Ce(SH)2Cl [P2_1/m] was studied in HSE06, where its calculated minimum vertical gap between the valence and conduction bands equals 3.66 eV.
C12H32N2O9 [C2] was studied in HSE06, where its calculated minimum vertical gap between the valence and conduction bands equals 6.94 eV and its calculated electronic band gap E_g with SOC included equals 6.78 eV.